Calculated properties

Q: What does HSE06 give for Al_Ga+H near the a-SiO2/a-InGaZnO4 interface (model 2) (6.4 Å deep in a-InGaZnO4, measured from interface 1) (remark: one site in one model; not checked against measurements)?
A: The binding energy (positive if bound) relative to interstitial H 5.0 Å into the amorphous InGaZnO4 (Fermi level at the VBM of amorphous InGaZnO4) is 0.65 eV, the binding energy (positive if bound) relative to interstitial H 5.0 Å into the amorphous InGaZnO4 (Fermi level at mid-gap of amorphous InGaZnO4) is 0.65 eV and the binding energy (positive if bound) relative to interstitial H 5.0 Å into the amorphous InGaZnO4 (Fermi level at the CBM of amorphous InGaZnO4) is 0.65 eV.